Calculated properties

Crystal	Space group	Method	Cell volume per atom [Å^3/atom]
Ca2AgReO6	P2_1/c, monoclinic	DFT-r2SCAN	13